1. Ca₄MgZn₃Ge₄ in Imm2, on the lattice of Ba4MgZn3Ge4: r²SCAN DOS within ~0.4 eV of EF 0.256 states/eV per atom
2. Mo₃InO₉ in P6mm, +3.6% uniaxial strain along [0001], other dimensions held: vdW-DF-cx DOS within ~0.4 eV of EF 0.321 states/eV per atom, spin polarization near EF 10.33 %, maximum local spin moment 0.148 μB
3. MnCdAl₂ in I4/mmm: r²SCAN DOS within ~0.4 eV of EF 0.313 states/eV per atom, maximum local spin moment 3.587 μB, orbital moment of the most magnetic element 0.016 μB
4. NbWMn₄ in P-3m1, +1% biaxial strain in the (0001) plane: r²SCAN (remark: doubtful: the average over energy may be far from the value at the Fermi level itself, and can even change the other way) DOS within ~0.4 eV of EF 1.327 states/eV per atom
5. Ta2W2S7Te in P3m1: vdW-DF3-opt1 DOS within ~0.4 eV of EF 0.363 states/eV per atom
6. WPt₃S₈ in C2/m: rev-vdW-DF2 DOS within ~0.4 eV of EF 0.281 states/eV per atom
7. B₅AlP₅As in P3m1, +1.5% uniaxial strain along [11-20]: r²SCAN DOS within ~0.4 eV of EF 0.052 states/eV per atom, elastic strain energy 2.637 meV atom⁻¹, uniaxial tensile stress (negative in compression) 4.346 GPa
8. CZTS in Ama2: TPSS DOS within ~0.4 eV of EF 0.298 states/eV per atom
9. Nb₂Re₂S₅Te₃ in P3m1, +1% biaxial strain in the (0001) plane: r²SCAN+D3(BJ) DOS within ~0.4 eV of EF 0.734 states/eV per atom, elastic strain energy 1.784 meV atom⁻¹, mean in-plane stress σ∥ (positive = tensile) 1.259 GPa
10. Ca₂PdIrIn in Pmmm: GGA-PBEsol (remark: doubtful: the average over energy may be far from the value at the Fermi level itself, and can even change the other way) DOS within ~0.4 eV of EF 0.466 states/eV per atom
11. TaNbSe₅ in C2/m: SCAN DOS within ~0.4 eV of EF 0.550 states/eV per atom
12. TiBi₂ in Pnma, on the lattice of HfBi2: BEEF-vdW DOS within ~0.4 eV of EF 0.777 states/eV per atom
13. CoNiSi₄ in Pmmn, +3% biaxial strain in the (100) plane: r²SCAN DOS within ~0.4 eV of EF 0.196 states/eV per atom, mean in-plane stress σ∥ (positive = tensile) 9.198 GPa
14. NpNi2Ge2 in P4/mmm, +1.5% uniaxial strain along [001], other dimensions held: LDA (remark: doubtful: the result may owe much to the strain of another method's geometry) DOS within ~0.4 eV of EF 1.918 states/eV per atom
15. Ni₅Al₆ in Immm: HSE DOS within ~0.4 eV of EF 0.291 states/eV per atom
16. TiTa₂NbO₈ in C222: r²SCAN DOS within ~0.4 eV of EF 0.382 states/eV per atom
17. Zr₄Fe₇Ge₆ in Im-3m: GGA-PBEsol (remark: doubtful) DOS within ~0.4 eV of EF 0.759 states/eV per atom, spin polarization near EF -33.09 %, maximum local spin moment 1.158 μB
18. Ta₃VO₈ in I-42m: r²SCAN+D3(BJ)-ATM DOS within ~0.4 eV of EF 0.331 states/eV per atom, spin polarization near EF 96.65 %, maximum local spin moment 2.063 μB
19. Ta₅Mo₃ in P4/mmm: BEEF-vdW DOS within ~0.4 eV of EF 0.930 states/eV per atom
20. SnGe₁₁ in C222, -1.5% biaxial strain in the (010) plane: GGA-PBEsol DOS within ~0.4 eV of EF 0.049 states/eV per atom, elastic strain energy 4.108 meV atom⁻¹, mean in-plane stress σ∥ (positive = tensile) -1.838 GPa
21. TiVWCo₉ in R3m, -1.2% biaxial strain in the (11-20) plane: GGA-PBEsol DOS within ~0.4 eV of EF 1.083 states/eV per atom, elastic strain energy 5.357 meV atom⁻¹, mean in-plane stress σ∥ (positive = tensile) -6.670 GPa
22. W₃Si₅C₈ in P3m1: MGGAC DOS within ~0.4 eV of EF 0.298 states/eV per atom
23. VTeS in P2/m, spins alternating (001) planes: HISS (remark: doubtful: the cells may be in different spin or electronic states, so their differences needn't come from the stated change) DOS within ~0.4 eV of EF 0.180 states/eV per atom, maximum local spin moment 1.799 μB
24. Pb₂S₃ in P2₁/c: GGA-PBEsol DOS within ~0.4 eV of EF 0.293 states/eV per atom
25. TaIr3O8 in R-3: vdW-DF-C09 DOS within ~0.4 eV of EF 0.403 states/eV per atom
26. Li2CaAsP in Cm: GGA-PBEsol (remark: doubtful: it relaxed to a cell whose proportions differ from the given one's by over 8%) DOS within ~0.4 eV of EF 0.196 states/eV per atom, relative energy E_rel (reference: I4mm ordering) -3.286 meV atom⁻¹
27. FePt2Zn in Pmmm, spins parallel: optPBE-vdW DOS within ~0.4 eV of EF 0.659 states/eV per atom, spin polarization near EF -57.99 %, maximum local spin moment 3.068 μB
28. Sc₃As₂Se in P6₃/mmc: revTPSS DOS within ~0.4 eV of EF 0.311 states/eV per atom
29. Ta₈Ru₃In in P4/mmm: r²SCAN+SOC DOS within ~0.4 eV of EF 0.814 states/eV per atom
30. Ba₃Sr₃Pb₂SbGe₃ in C2: GAM DOS within ~0.4 eV of EF 0.672 states/eV per atom
31. Hf₄CO in Pmm2: MS-B86bl DOS within ~0.4 eV of EF 0.442 states/eV per atom
32. Hf5SSe4Te5 in P3m1: r²SCAN+rVV10 DOS within ~0.4 eV of EF 0.220 states/eV per atom